Calculated properties

Compound	Symmetry	Case	experiment	Functional	Remark	ΔH_f [eV/atom]
NbSn2Te2S2Se2	Cm	-	-	rVV10	-	-0.42
PdSe6WZr	Cm, No. 8	-	-	r2SCAN+SOC	doubtful: it includes the strain energy of another functional's geometry	-0.71
Ni2TaTe2	Pnma, No. 62	two-dimensional (2D) nanosheet, 1 layer	-	r2SCAN+D3(BJ)	-	-0.31
Pd4ScSn2Y	R-3m, No. 166	-	-	PET-OMAD-S (machine-learned potential)	-	-0.91
Hf4Ir4MoW3Zr4	P-43m, No. 215	-	-	r2SCAN+SOC	-	-0.46
Al6Ga4P5Sb5	Cm, No. 8	-	-	r2SCAN-L	doubtful: it includes the strain energy of another functional's geometry	-0.35
AuZn2Zr	F-43m, No. 216	-	-	r2SCAN meta-GGA	-	-0.37
Mg2Ge2PSbAs2	C2	-	-	DFT (PBEsol)	-	-0.19
CoMg4Rh3Si2	Amm2, No. 38	-	-	HSE06 hybrid DFT	doubtful: it includes the strain energy of another functional's geometry	-0.60
ClOSc	Pmmn, No. 59	two-dimensional (2D) nanosheet, 1 layer	-	SevenNet-l3i5+D3(BJ) (machine-learned potential)	-	-3.02
VCrRuGa	F-43m	-	-	DFT (PBEsol)	doubtful	-0.22
BaSi2	P6/mmm, No. 191	-	BaSi2 (Pnma): formation enthalpy -36.6 kcal/mol (298 K)	DFT-LDA	doubtful: it includes the strain energy of another functional's geometry	-0.41
Br6DyLiRb2	P4/mmm, No. 123	-	-	PET-OMat-S (machine-learned potential)	-	-1.89
CNSc8Si4	Cmmm, No. 65	-	-	DFT (PBEsol)	-	-0.91
BiInO3	Pnma, No. 62	-	-	DFT-LDA	-	-1.51
Ag7Cu	P4/mmm, No. 123	-	-	r2SCAN meta-GGA	-	0.03
BrCl3Ge4O4Zn2	P1, No. 1	-	-	GAM	doubtful: it includes the strain energy of another functional's geometry	-1.01
MgCd3Ge2	Pn-3m	-	-	SCAN	doubtful: it includes the strain energy of another functional's geometry	-0.03
Al5Rh6Ti	Cmmm, No. 65	-	-	mBEEF	doubtful: it includes the strain energy of another functional's geometry	-1.25
ReS5SeTa2	Cm, No. 8	-	-	rVV10	-	-0.98
bixbyite In2O3	Ia-3	-	formation enthalpy -221.3 kcal/mol (298 K)	WC	doubtful: it includes the strain energy of another functional's geometry	-1.66
ordered Sn0.5Si2.5C	Pmm2, No. 25	-	-	PET-OMat-S (machine-learned potential)	-	0.49
CoMoNi2Si4W	Cm, No. 8	-	-	DFT (PBEsol)	-	-0.16
Ga2LaNi4Zr	P-6m2, No. 187	-	-	DFT (PBEsol)	-	-0.53
FePt4Ni4	I4/mmm	-	-	WC	doubtful: it includes the strain energy of another functional's geometry	-0.13
Br6ReTl2	C2/m, No. 12	-	-	vdW-DF2	not the ground state; doubtful: it includes the strain energy of another functional's geometry	-0.82
Hg2SSe	I-42d	-	-	MACE-MPA-0 (machine-learned potential)	-	-0.18
Zn4AlIn3N4O4	P1	-	-	DFT (PBEsol)	-	-0.93
InMg2PtSr	I4mm, No. 107	-	-	PET-OMAD-S (machine-learned potential)	-	-0.51
Br6IrK2	Fm-3m, No. 225	-	-	DFT-LDA	doubtful: it includes the strain energy of another functional's geometry	-1.28
OTi3Zn2	P4_132, No. 213	-	-	DFT (PBEsol)	-	-1.14
Al5Ni2Ru3	P2/m, No. 10	-	-	DFT-LDA	doubtful: it includes the strain energy of another functional's geometry	-0.71